Calculations on polar Pca2₁ Hf₀.₇₅Zr₀.₂₅O₂ containing Gd on 12.5% of cation sites together with compensating O-site vacancies on 3.12% of O sites (stress-free, one quasi-random Hf21Zr7Gd4O62 cell) with r²SCAN+rVV10 yield an effective CN of Gd of 6.8, a d_mean(Gd), bond length of 2.319 angstrom, an effective CN of Hf of 6.5, a d_mean(Hf), bond length of 2.125 angstrom, an effective CN of Zr of 6.5 and a d_mean(Zr), bond length of 2.142 angstrom. With r²SCAN+rVV10, we obtain for the nonpolar orthorhombic Pbcn polymorph of HfO₂ at an Gd cation fraction of 6.25% and a compensating O-vacancy site fraction of 1.56% (clamped to the polar phase's (111) plane at +3% biaxial strain, in its own lowest orientation, one quasi-random Hf30Gd2O63 cell) an effective CN of Gd of 5.9, a d_mean(Gd), bond length of 2.297 angstrom, an effective CN of Hf of 5.8, a d_mean(Hf), bond length of 2.093 angstrom, an effective CN of O of 2.9 and a d_mean(O), bond length of 2.100 angstrom.